Simulation summary

| Crystal | Space group | Method | Result |
|---|---|---|---|
| Fe2Zn | I4_1/amd, no. 141 | DFT (r2SCAN) | average volume per atom 12.3 Å³ per atom |
| Sr3Zn3Ge2 | Cmcm, no. 63 | DFT (r2SCAN) | average imaginary part of the interband relative permittivity (800–2500 nm) 20 |
| CuTa2F12 | P-1, no. 2 | hybrid DFT (HSE06) | largest magnitude of the magnetisation integrated over one Cu-centred atomic sphere 0.85 Bohr magnetons |
| Ni5Ga2Ge | I4/mmm, no. 139 | DFT (r2SCAN) | spectral extent of optical hyperbolicity 0.00 eV; average imaginary part of the interband relative permittivity (800–2500 nm) 53 |
| Li3Tl3HgBr8 | R-3m, no. 166 | r2SCAN+rVV10 | electron band mass 0.63 m₀ |
| Pb2TiO(SeO3)2ClF | P2_1, no. 4 | r2SCAN shifted to the HSE06 gap | principal refractive index at 589 nm (30° from a) 2.01; refractive index at 589 nm at 52° to the c axis 2.10; real part of the refractive index for E ∥ b at 589 nm 2.18 |
| Ba3Pd4Bi2 | C2/m, no. 12 | r2SCAN+rVV10 | ε2 at 0.5 eV excluding the intraband (Drude) term 11; ε2 at 0.75 eV excluding the intraband (Drude) term 17; ε2 at 1 eV excluding the intraband (Drude) term 20; ε2 at 1.25 eV excluding the intraband (Drude) term 19; ε2 at 1.5 eV excluding the intraband (Drude) term 15; ε2 at 2 eV excluding the intraband (Drude) term 12 |
| Ba2Ag2Au4Al | I4/mmm, no. 139 | DFT (r2SCAN) | avg. Bader vol. (Ba) 24.6 Å³; avg. Bader vol. (Ag) 23.1 Å³; avg. Bader vol. (Au) 28.6 Å³; avg. Bader vol. (Al) 9.2 Å³ |
| K5AgO2Se | P4/mmm | r2SCAN+rVV10 | Vzz at the Ag nucleus -26.1 ×10²¹ V/m²; EFG asymmetry parameter η at the Ag site 0.00; Vzz at the O nucleus 8.76 ×10²¹ V/m²; EFG asymmetry parameter η at the O site 0.00; O NQCC (absolute value) 5.42 MHz; highest pure quadrupole resonance frequency of oxygen 1.63 MHz |
| Cu2GeTeSe2 | Imm2, no. 44 | DFT (r2SCAN) | electronic density of states at the Fermi level N(EF) 0.026 per eV per atom |
| CuCo2S4 | Fd-3m | DFT (r2SCAN) | ε2 at 3 eV excluding the intraband (Drude) term 9.5; ε2 at 5 eV excluding the intraband (Drude) term 2.6 |
| Y6Ge2PSe3 | C2/m, no. 12 | DFT (r2SCAN) | volume-normalized absorption cross section of a small nanosphere in water (400–700 nm) 14 μm²/μm³; volume-normalized absorption cross section of a small nanosphere in water (700–1350 nm) 5.7 μm²/μm³ |
| Zr2Ni3As3 | Pnma | DFT (r2SCAN) | Zr 4d contribution to N(EF) in states per eV per Zr atom 0.64; Ni 3d contribution to N(EF) in states per eV per Ni atom 0.64; As 4s contribution to N(EF) in states per eV per As atom 0.017; As 4p contribution to N(EF) in states per eV per As atom 0.23 |
| C9H21O4P | P63 | hybrid DFT (HSE06) | computed bandgap energy 7.17 eV |
| Fr2AuBr7 | I4/mmm | r2SCAN+rVV10 | density-of-states mass of conduction electrons 1.5 m₀; conduction band effective density of states Nc at 300 K 4.6e+19 cm⁻³; energy of the next conduction band above the lowest one 0.72 eV; mh* 0.95 m₀; hole DOS mass mdh 8.7 m₀; 300 K effective density of valence-band states NV 6.4e+20 cm⁻³ |
| Zr2RuPtSb2 | I-42d | DFT (r2SCAN) | avg. Bader vol. (Zr) 14.8 Å³; avg. Bader vol. (Ru) 22.0 Å³; avg. Bader vol. (Pt) 25.1 Å³; avg. Bader vol. (Sb) 25.3 Å³ |